DFT results

Compound, Theory, Remark, Top optical phonon [cm-1], experimental value
M'-type YTaO4, PET-OMAD-S (machine-learned potential), without LO-TO splitting, 799, "highest zone-centre phonon 818 cm⁻¹ (M' (modified monoclinic), powder, Raman-active modes only, Raman spectroscopy)"